crystal & space group & theory & result \\
\hline
La$_{2}$Rh$_{2}$In & No. 15 & DFT (r2SCAN) & volume per atom 23.6 Å3/atom \\
scandium vanadate & No. 13 & r2SCAN+U & G 48 GPa; Young's modulus 130 GPa \\